First-principles data

Compound  Space group  System  Theory  Remark  ΔE_sub [eV]
Ge3Si3N8  Cc  C substituting for N (site 4 of 8), 1 in 16  PBE+D3(BJ)  doubtful: it includes the strain energy of another functional's geometry  2.6
Al2 Mo1  Cmmm  Cd replacing Al (CdAl) (site 2 of 3), site fraction 1/36  DFT (PBE)  doubtful  1.6
Be4PdZn  F-43m  Al substituting for Zn, 1 in 4  SevenNet-0 (machine-learned potential)  -  -0.1
ordered PbTe₀.₅S₀.₅  R3̄m  O replacing S (OS), site fraction 1/7  SevenNet-l3i5 (machine-learned potential)  -  -0.5